{"compound": "c-silicon", "system": "chromium in an interstitial position, charge +1, spin 5/2, about Td symmetry, nucleus: Si with 4 Si at 2.35 to 2.42 Å and 1 Cr at 2.75 Å, 2.75 Å from the atom with the most spin, mean of 6 alike", "method": "r²SCAN on HSE06 geometries", "remark": "the isotropic part lacks core polarization", "isotropic hyperfine interaction with the ²⁹Si nucleus [MHz]": 1.61, "²⁹Si anisotropic HFCC A_aniso (A∥ = A_iso + 2A_aniso) [MHz]": -1.65}
{"compound": "4H-SiC", "space_group": "P63mc", "system": "Mg on Si's site next to a vacancy of C, 4H polytype, charge -1, spin 1/2, on the hexagonal site of C and the quasi-cubic site of Si, about Cs symmetry, nucleus: Si with 4 C at 1.88 to 1.89 Å, 3.03 Å from the atom with the most spin, mean of 2 alike", "method": "HSE06", "remark": "the isotropic part lacks core polarization", "isotropic hyperfine interaction with the ²⁹Si nucleus [MHz]": -22.4, "²⁹Si anisotropic HFCC A_aniso (A∥ = A_iso + 2A_aniso) [MHz]": -1.97}
{"compound": "beta-silicon nitride", "system": "complex of an oxygen dopant on a nitrogen site and a carbon dopant on a silicon site, charge -2, spin 1/2, on the N site with 3 Si at a mean 1.74 Å, about C1 symmetry, nucleus: Si with 4 N at 1.72 to 1.74 Å, 2.51 Å from the atom with the most spin", "method": "DD-PBE0 on HSE06 geometries", "remark": "the isotropic part lacks core polarization", "isotropic hyperfine interaction with the ²⁹Si nucleus [MHz]": -10.4, "²⁹Si anisotropic HFCC A_aniso (A∥ = A_iso + 2A_aniso) [MHz]": -0.95}
{"compound": "α-quartz silicon dioxide", "space_group": "P3_221", "system": "complex of fluorine in an interstitial position and a nitrogen dopant on an oxygen site, charge +1, spin 1/2, about C1 symmetry, nucleus: Si with 3 O at 1.58 to 1.59 Å and 1 N at 1.85 Å, 1.85 Å from the atom with the most spin", "method": "r²SCAN on HSE06 geometries", "remark": "the isotropic part lacks core polarization", "isotropic hyperfine interaction with the ²⁹Si nucleus [MHz]": 25.4, "²⁹Si anisotropic HFCC A_aniso (A∥ = A_iso + 2A_aniso) [MHz]": 0.36}